Calculated properties

Task: estimate the HSE06-D3(BJ)//r²SCAN+rVV10 result for the reaction O-AlEt2* + N2O → O-AlEt(OEt)* + N2 (oxidant's insertion; following O-H* + AlEt3 → O-AlEt2* + C2H6; the grafted Al is bonded to one O and one OH of the surface) on (101) face of α-cristobalite (SiO₂) bearing 4.9 single silanols (≡Si–OH) per square nanometre (1.63 nm² surface cell) (remark: not checked against measurements).
Answer: adsorption energy E_ads of the reactant (negative = exothermic) -0.25 eV, net energy change from isolated reactants to isolated products -3.91 eV, E_rxn at the preferred site among those considered (non-interacting reactants to non-interacting products) -4.01 eV, energy change on going from infinitely separated reactants to surface-bound products, before any desorb -4.06 eV and desorption energy of the gas-phase product 0.15 eV

Q: What does r²SCAN+rVV10 give for the etch step (*Ge)SiI3 + H2O(g) → *GeH + SiI3(OH)(g) (H2O breaking the last Si-Ge back bond) on Ge(111), with one H on each top Ge atom (1.25 nm² cell) (remark: not checked against measurements)?
A: The adsorption energy E_ads before reaction (negative = exothermic) is -0.24 eV, the net energy change from isolated reactants to isolated products is -0.31 eV, the final-state energy relative to the separated reactants (products still adsorbed) is -0.71 eV and the desorption energy of the gas-phase product is 0.40 eV.

Task: estimate the HSE06-D3(BJ)//r²SCAN+rVV10 result for the reaction O-H* + InMe3 → O-InMe2* + CH4 (first ligand exchange) on Si(111), with one OH on each top Si atom (1.15 nm² cell) (remark: not checked against measurements).
Answer: adsorption energy E_ads of the reactant (negative = exothermic) -0.85 eV, net energy change from isolated reactants to isolated products -1.53 eV, energy change on going from infinitely separated reactants to surface-bound products, before any desorb -1.73 eV and desorption energy of the gas-phase product 0.19 eV

Q: What does r²SCAN+rVV10 give for the reaction N-H* + In(acac)3 → N-In(acac)2* + Hacac (first ligand exchange) on β-Si₃N₄(0001) terminated with 6.0 NH₂ and 6.0 NH groups per nm² (1.50 nm² surface cell) (remark: not checked against measurements)?
A: The adsorption energy E_ads of the reactant (negative = exothermic) is -1.37 eV, the net energy change from isolated reactants to isolated products is 0.48 eV, the E_rxn at the preferred site among those considered (non-interacting reactants to non-interacting products) is 0.19 eV, the energy change on going from infinitely separated reactants to surface-bound products, before any desorb is -0.27 eV and the desorption energy of the gas-phase product is 0.75 eV.